First-principles data

- Si diffusion in bulk hcp Ru: RPBE (remark: the same calculation in r2SCAN missed its lab check) Q = E_f + E_m (E_f = 0 if no defect must form) 4.01 eV
- H diffusion along the Σ13 (510)[001] symmetric tilt grain boundary in bcc Mo: GGA-PBEsol (remark: the same calculation in r2SCAN missed its lab check) activation energy Q for diffusion parallel to [001], incl. any defect formation 0.40 eV, activation energy Q for diffusion parallel to [15̄0], incl. any defect formation 1.24 eV, minimum activation energy over directions, referenced to bulk diffusion 0.24 eV, activation energy in the easiest direction minus the bulk value, plus the segregation energy -0.82 eV
- grain boundary diffusion of W along the Σ7 (321)[1̄11] symmetric tilt boundary in fcc Ir: r²SCAN (remark: this method missed its lab check) activation energy Q for diffusion parallel to [1̄11], incl. any defect formation 2.96 eV, activation energy Q for diffusion parallel to [14̄5], incl. any defect formation 2.96 eV, minimum activation energy over directions, referenced to bulk diffusion -1.91 eV, activation energy in the easiest direction minus the bulk value, plus the segregation energy -1.91 eV
- bulk diffusion of H in Rh: r2SCAN+rVV10 (remark: the same calculation in r2SCAN missed its lab check) Q = E_f + E_m (E_f = 0 if no defect must form) 0.41 eV